crystal, symmetry, case, theory, calculated E_g (direct) [eV]
RbAgF6, R-3m, at 1.5 GPa, GLLB-SC, 3.202
LaS2, C2/m, -, DFT-PBEsol, 2.328